DFT results

crystal  symmetry  system  theory  remark  lowest stable charge [e]
Al4Sb3As  P-43m  F_As center, ordered phase of the alloy  hybrid DFT (HSE06)  a charge may not be stable  -2
zinc-blende ZnSe  -  Pd_i center  r2SCAN with HSE06 band edges  a lower state may be missing; a further charge may be stable  0.00
rock-salt lead selenide  -  C_Pb center  hybrid DFT (HSE06)  a lower state may be missing; a further charge may be stable; this method missed its lab check  0.00
InAl3As4  P-43m  Cr_In center, ordered phase of the alloy  hybrid DFT (HSE06)  a charge may not be stable; this method missed its lab check  -2
rhombohedral yttrium oxyfluoride  -  Be_Y center  r2SCAN with HSE06 band edges  this method missed its lab check  -1
cubic aluminum antimonide  -  Pt_Al center  hybrid DFT (HSE06)  a charge may not be stable  -3
GeAsSe  Pnna  interstitial Si  DD-RSH-CAM  a lower state may be missing; a further charge may be stable; this method missed its lab check  -2
HfZrO4 (HZO)  P2_1  Ag_i center, ordered phase of the alloy  hybrid DFT (HSE06)  a further charge may be stable; a lower state may be missing; the carriers may be the host's own; the guest may have taken a host atom's site; this method missed its lab check  -1
Pb2ZrTiO6  R3m  interstitial Co  hybrid DFT (HSE06)  a lower state may be missing; the carriers may be the host's own; a charge may not be stable; a further charge may be stable; this method missed its lab check  -1
orthorhombic perovskite lead zirconate  Pbam  Ge_Pb center, lattice site 4g, 4 bonds to O averaging 2.50 Å  hybrid DFT (HSE06)  a charge may not be stable  -2
Al7BN8  Cm  Ti_B center, ordered phase of the alloy  DD-RSH-CAM  a charge may not be stable; the carriers may be the host's own; this method missed its lab check  -3
luzonite-type Ga3AlAs4  -  Ag_i center, ordered phase of the alloy  hybrid DFT (HSE06)  a lower state may be missing; the guest may have taken a host atom's site; this method missed its lab check  -1
Zn4SeS3  P-43m  Sb_Zn center, ordered phase of the alloy  hybrid DFT (HSE06)  -  -1
alpha-aluminum fluoride  -  Ag_i center  DD-RSH-CAM  a lower state may be missing; the guest may have taken a host atom's site; a further charge may be stable; this method missed its lab check  -1
3R-molybdenum disulfide  -  Er_Mo center  DD-RSH-CAM  a charge may not be stable; this method missed its lab check  -3
InAl3P4  P-43m  Ru_i center, ordered phase of the alloy  DD-RSH-CAM  a lower state may be missing; a charge may not be stable; a further charge may be stable; this method missed its lab check  -2
Al8SbAs7  F-43m  Ir on Al's site, an ordered alloy, on the 16e site with 3 As + 1 Sb neighbours at a mean 2.49 Å  DD-RSH-CAM  -  -1
α-quartz germanium dioxide  P3_121  Au_Ge center  DD-RSH-CAM  a further charge may be stable  -3
2H-MoSe2  P63/mmc  Er on Mo's site  hybrid DFT (HSE06)  a charge may not be stable; not checked against measurements  -3
monoclinic arsenic triselenide  P2_1/c  Cd_As center, Wyckoff position 4e, coordinated by 3 Se at 2.42 Å on average  r2SCAN+rVV10 with HSE06 band edges  this method missed its lab check  -1
inverse spinel zinc orthostannate  P4_122  Al_Sn center  r2SCAN with HSE06 band edges  this method missed its lab check  -1
Si2CN4 (silicon carbodiimide nitride)  Aea2  Cd_Si center  hybrid DFT (HSE06)  a further charge may be stable; the carriers may be the host's own; a charge may not be stable  -4
cadmoselite (cadmium selenide)  -  Ir_Cd center  hybrid DFT (HSE06)  -  0.00
α-molybdenum ditelluride  -  Mg_Mo center  r2SCAN+rVV10 with HSE06 band edges  -  -2